| formula | space group | system | theory | remark | core-level Zr 3d binding-energy shift (relative to the perfect crystal) [eV] |
|---|---|---|---|---|---|
| monoclinic zirconia | P21/c | oxygen self-interstitial adjacent to a titanium atom occupying a zirconium lattice site, charge -2, atom: Zr with 8 O at 2.07 to 2.40 Å, 2.1 Å from the defect | PBEsol ΔSCF on r2SCAN geometries | such values missed their lab check, which had only other elements | -0.56 |